First-principles data

Crystal  Symmetry  Case  Functional  Remark  Result
Ru2NaKO6(001)  C2/c  13.7 Å film  DFT (PBEsol)  not the ground state  largest local magnetic moment (spin contribution) 0.448 Bohr magnetons
Fe2PtNi4  Cm  -  PET-OMat-S (machine-learned potential)  -  softest optical mode frequency at q = 0 (negative if unstable) 102.5 1/cm
ZrPt2S2Se4  Cm  sheet, 2 layers  optB88-vdW  -  electron band mass 0.58 m0
ZnZr3N  Cmcm  -  vdW-DF-cx  -  density of states within about 0.2 eV of the Fermi energy 0.674 states/eV per atom
RhKF6(11-20)  R-3m  3.8 Å film  SevenNet-l3i5 (machine-learned potential)  -  surface energy per unit area 0.13 J m⁻²
zincblende beryllium telluride  -  -  DFT (PBEsol)  -  hole effective mass (harmonic mean over directions) 0.274 m0
FeCoPt6  Fm-3m  -  r²SCAN+rVV10  -  V/N 14.4 Å^3/atom
ferric oxide (Fe2O3)  R-3c  point defect F_O, 16.7% F  DFT-LDA  -  density of states within about 0.4 eV of the Fermi energy 1.071 states/eV per atom; electron spin polarization in an energy window around E_F -30.60 %; largest local magnetic moment (spin contribution) 3.633 Bohr magnetons
W3MoS5Te3  P3m1  Sc substituting for W (site 1 of 3), 1 in 9  SevenNet-0 (machine-learned potential)  doubtful: it includes the strain energy of another functional's geometry  energy of substitution -1.71 eV
NaAlSi  P4/nmm  (100) surface, 8.2 Å film  DFT (r2SCAN)  -  calculated smallest valence-to-conduction band gap at the same k-point 0.343 eV
SnZn3Ca4  R-3m  point defect Ga_Zn (8-fold site), 1 in 12  hybrid DFT (HSE06)  -  energy of substitution -0.68 eV
Al2RhTa  P4/mmm  -  TPSS  -  density of states within about 0.4 eV of the Fermi energy 0.334 states/eV per atom
ZnY6Te2  P-62m  point defect Va_Y^{×} (11-fold site), 27-atom cell  hybrid DFT (HSE06)  -  density of states within about 0.4 eV of the Fermi energy 0.814 states/eV per atom
Al2Cu2Ca(100)  I4/mmm  4.1 Å film  hybrid DFT (HSE06)  -  calculated energy gap 0.00 eV
Ni2CoTe2  Ibam  -  DFT (r2SCAN)  -  V/N 16.2 Å^3/atom
Bi5Pd6AsSb2  P1  middle pair  rev-vdW-DF2  doubtful: it includes the strain energy of another functional's geometry  energy change ΔE on forming the pair from isolated defects -0.146 eV
Bi3Li12Sb  Imm2  -  DFT (PBEsol)  -  calculated density 4.276 g/cm3; average nearest-neighbor distance ⟨d_NN⟩ 2.720 angstrom; lattice parameter a 4.717 angstrom; unit cell dimension b 16.77 angstrom; c lattice constant 8.169 angstrom; mean separation ⟨d⟩ between bismuth and its 11 closest neighbors 2.925 angstrom
InAuMgCa(010)  Cmc21  5.2 Å film  DFT (PBEsol)  -  density of states within about 0.2 eV of the Fermi energy 0.727 states/eV per atom
Sn5Hf3B4N4  Cm  -  AM05  -  density of states within about 0.4 eV of the Fermi energy 0.312 states/eV per atom
ScSH(11-20)  P-6m2  6.9 Å film  hybrid DFT (HSE06)  -  surface energy per unit area 1.13 J m⁻²
CoNi7  P-6m2  neutral C interstitial, 24-atom cell  DFT (PBEsol)  -  density of states within about 0.4 eV of the Fermi energy 1.432 states/eV per atom; electron spin polarization in an energy window around E_F -63.24 %; largest local magnetic moment (spin contribution) 1.779 Bohr magnetons
RhTi2Si2(001)  C2/m  7.9 Å film  DFT (r2SCAN)  -  surface energy per unit area 2.24 J m⁻²
Sc10C2NCl15  P1  -  HISS  -  density of states within about 0.4 eV of the Fermi energy 0.256 states/eV per atom
KCs4H5(11-20)  R-3m  6.5 Å film  DFT (r2SCAN)  -  ionisation energy 3.07 eV
In2Y6N(111)  Fm-3m  5.5 Å film  DFT (r2SCAN)  -  density of states within about 0.2 eV of the Fermi energy 1.230 states/eV per atom
CoTiSi4(11-20)  R-3m  3.6 Å film  SCAN+rVV10  -  electron work function 4.66 eV
GeBi4Se7  P-3m1  point defect Sn_Bi (site 2 of 2), 1 in 12  r²SCAN+rVV10  -  lattice parameter a 4.108 angstrom; c lattice constant 22.78 angstrom; average distance from the dopant site to its 6 nearest neighbors 2.889 angstrom; relative change in volume per atom -0.660 %
Mn2CaBaO5  P4/mmm  point defect Va_Mn^{×}, 36-atom cell, from the pure elements  DFT (PBEsol)  not the ground state  energy of formation 2.10 eV
Ba5P4(001)  Cmce  4.2 Å film  DFT (PBEsol)  -  surface energy per unit area 0.52 J m⁻²
Sn2Mo2S7Te  Cm  -  optB88-vdW  -  density of states within about 0.4 eV of the Fermi energy 0.435 states/eV per atom
Ge5Si  P21  -  r²SCAN+rVV10  -  calculated largest eigenvalue gap in the neighborhood of the Fermi level 0.893 eV; calculated highest occupied to lowest unoccupied eigenvalue gap 0.893 eV
W3Ti  Fm-3m  -  hybrid DFT (HSE06)  -  density of states within about 0.2 eV of the Fermi energy 0.672 states/eV per atom; mean carrier speed at the Fermi energy 6.750 10⁵ m/s